Simulation summary

1. alpha-gallium telluride, 2D form, thickness 1 layer: PBE+D3 VBM depth below vacuum 4.93 eV [experiment: GaTe (C2/m): ionisation energy = 4.95 eV]